DFT results

Q: What does B3LYP-D4/C-PCM give for the second transition state in the aqueous cleavage of the Si-O bond of Si(CH2SiH3)(OH)2-OSiH3 (a cluster model of a low-k film or a silane's monolayer) by OH⁻ (3 further explicit waters, etchant at 1 mol/L, associative path; at this point: Si-O breaks)?
A: The Si-O distance (bond to the leaving group) is 2.287 Å and the magnitude of the imaginary frequency is 174 cm-1.